{"compound": "Rh(CO) adsorbed on Si-terminated MnP-type RhSi(011) (axes b < a < c) precovered with 15.2 Si per nm²", "system": "1.58 nm² cell", "method": "RPBE//rev-vdW-DF2", "remark": "the same calculation in rev-vdW-DF2 missed its lab check on clean surfaces", "formation energy (against Rh(s), CH4(g), H2O(g) and H2(g)) [eV]": 0.53, "change in adsorption energy from the clean surface (positive if weaker) [eV]": -0.99}
{"compound": "F_O in amorphous In-Ga-Zn-O (In:Ga:Zn = 1:3:2)", "system": "mean over sites, E_F = E_c, versus ½F2 and ½O2", "method": "DD-PBE0", "remark": "a learned potential made the glass; not checked against measurements", "formation energy (charge +1) [eV]": 0.19}
{"compound": "O adsorbed on the Mo(110) surface with 2.3 preadsorbed EtCp ligands per nm²", "system": "1.75 nm² of surface per periodic cell", "method": "rev-vdW-DF2", "remark": "this method missed its lab check on clean surfaces", "formation energy (against H2O(g) and H2(g)) [eV]": -1.84}
{"compound": "CCHCHCHC(ads) on (Al,Co)-terminated CoAl(110) with preadsorbed Al (13.2 nm⁻²)", "system": "0.91 nm² of surface per periodic cell", "method": "rev-vdW-DF2", "remark": "this method missed its lab check on clean surfaces", "formation energy (against CH4(g) and H2(g)) [eV]": 5.93, "change in adsorption energy from the clean surface (positive if weaker) [eV]": 1.23}
{"compound": "O interstitial in amorphous In-Ga-Zn-O (In:Ga:Zn = 2:3:1)", "system": "site whose q = 0 relaxed structure is a peroxide, cation distances 2.09 Å (Ga), 2.26 Å (In) and 2.42 Å (In) for one O, 2.18 and 2.28 Å (both In) for the other, n-type limit with E_F at the CBM, ½O2 reservoir", "method": "DFT-r2SCAN", "remark": "a learned potential made the glass; not checked against measurements, and a related check on crystals missed; one site in one model; includes a lasting rearrangement of the glass", "formation energy (charge -2) [eV]": -1.36}
{"compound": "H interstitial in the interfacial region of HfO2 on In-terminated (001) InP", "system": "0.5 Å into the amorphous HfO2 from interface 2, the lower cation-terminated (001) face of InP against HfO2, bonded to 1 H at charge +1, bonded to 1 Hf + 1 In at charge -1, Fermi level at the VBM of InP, against H2 molecules", "method": "DFT-HSE06", "remark": "one site in one model; not checked against measurements", "formation energy (charge -1) [eV]": 1.91}
{"compound": "V_O in amorphous In-Sn-Zn-O (In:Sn:Zn = 3:1:2 at. ratio)", "system": "mean over sites, Fermi level at the conduction band minimum, against ½O2", "method": "HSE06 (relaxed in HSE06)", "remark": "a learned potential made the glass; not checked against measurements; some of its traps are shallow in r2SCAN, and may ionise in a larger cell; at some sites another trap is over 1 eV lower", "formation energy (charge 0) [eV]": 3.15}
{"compound": "NH2NH adsorbed on Ru(0001) with a precoverage of 2.9 CH2CHCH2 nm⁻²", "system": "1.02 nm² of surface per periodic cell", "method": "RPBE//rev-vdW-DF2", "remark": "the same calculation in rev-vdW-DF2 missed its lab check on clean surfaces", "formation energy (against NH3(g) and H2(g)) [eV]": 1.68, "change in adsorption energy from the clean surface (positive if weaker) [eV]": 0.59}
{"compound": "an O vacancy holding one H in amorphous In-Y oxide (In:Y = 5:1)", "system": "mean over sites, Fermi level at the conduction band minimum, against ½O2 and ½H2", "method": "HISS", "remark": "a learned potential made the glass; not checked against measurements; some of its traps are shallow in r2SCAN, and may ionise in a larger cell", "formation energy (charge -1) [eV]": 4.84}
{"compound": "SiH3SiH2SiH2 surface species on the silicon termination of C54-TiSi2(111) with N(CH3)2 preadsorbed at an areal density of 3.7 nm⁻²", "system": "1.36 nm² of surface per periodic cell", "method": "rev-vdW-DF2", "remark": "this method missed its lab check on clean surfaces; the layer rearranges into a higher form than its reference, and a lower one may exist; an adsorbed state may be short-lived", "formation energy (against SiH4(g) and H2(g)) [eV]": 0.03, "change in adsorption energy from the clean surface (positive if weaker) [eV]": 0.82}
{"compound": "H interstitial close to the Ge(001)/GeO2 interface", "system": "interface 1, 0.3 Å deep in a-GeO2, charge +1 with 1 O neighbours, charge -1 with 1 Ge neighbours, Fermi energy at the germanium valence-band top, H2-molecule reservoir", "method": "DFT-HSE06", "remark": "one site in one model; includes a wider rearrangement of the stack; the H stays a proton, with its electrons on the stack's own atoms; not converged with the cell's size; not checked against measurements", "formation energy (charge 0) [eV]": 1.31}
{"compound": "Ni2Si (dinickel silicide)", "space_group": "Pnma", "system": "neutral vacancy on the Ni sublattice", "method": "DFT-r2SCAN", "remark": "not checked against measurements", "formation energy (against bulk Ni) [eV]": 1.15}